DFT results

compound & functional & remark & result \\
\hline
cubic cesium zirconium chloride (110)/cubic cuprous oxide (110) junction & r²SCAN+rVV10 & - & work of separation per unit area 0.384 J m-2; shortest interatomic distance across the interface 2.15 angstrom; interfacial dipole -0.469 eV \\
tetragonal indium(110)/rhombohedral LaCuO$_3$(01$\bar{1}$2) junction & r²SCAN+rVV10 & - & work of separation per unit area 3.48 J m-2; shortest interatomic distance across the interface 2.09 angstrom; contact potential difference (CPD) -2.27 eV \\
cubic strontium sulfide (100)/orthorhombic silicon disulfide (010) junction & r²SCAN+rVV10 & - & work of separation per unit area 0.213 J m-2; shortest interatomic distance across the interface 3.30 angstrom; interfacial dipole 0.0209 eV \\
cubic nickel monoaluminide (110)/orthorhombic copper diselenide (001) junction, fit 3 & r²SCAN+rVV10 & - & work of separation per unit area 1.84 J m-2; shortest interatomic distance across the interface 2.33 angstrom; contact potential difference (CPD) -0.335 eV \\
cubic neodymium monotelluride (100)/orthorhombic yttrium fluoride (010) junction & r²SCAN+rVV10 & this method failed a lab check: work of separation & work of separation per unit area 0.399 J m-2 \\
cubic potassium(100)/cubic LaPt$_2$(100) junction, fit 2 & r²SCAN+rVV10 & - & work of separation per unit area 1.13 J m-2; shortest interatomic distance across the interface 3.38 angstrom; contact potential difference (CPD) -1.75 eV \\
cubic potassium tantalate (110)/cubic germanium(110) junction & r²SCAN+rVV10 & - & work of separation per unit area 1.03 J m-2; shortest interatomic distance across the interface 1.93 angstrom; interfacial dipole -0.936 eV \\
rhombohedral MgAl$_2$Se$_4$(0001)/rhombohedral RbLaSe$_2$(0001) junction & r²SCAN+rVV10 & - & work of separation per unit area 0.132 J m-2; shortest interatomic distance across the interface 3.43 angstrom; interfacial dipole 0.748 eV \\
Fddd Ag2SO4(001) on P-3m1 Mg3Nb6O11(0001) & r²SCAN+rVV10 & - & work of separation per unit area 1.78 J m-2; shortest interatomic distance across the interface 1.94 angstrom; interfacial dipole 2.78 eV \\
cubic neodymium monosulfide (100)/hexagonal KSnAs(10$\bar{1}$0) junction & r²SCAN+rVV10 & this method failed a lab check: work of separation & work of separation per unit area 0.826 J m-2 \\
Fm-3m Au(110) on Pnma GeS(001), fit 3 & r²SCAN+rVV10 & this method failed a lab check: work of separation & work of separation per unit area 0.930 J m-2 \\
cubic calcium(110)/hexagonal CaIn$_2$P$_2$(10$\bar{1}$0) junction, fit 2 & r²SCAN+rVV10 & this method failed a lab check: work of separation & work of separation per unit area 1.64 J m-2 \\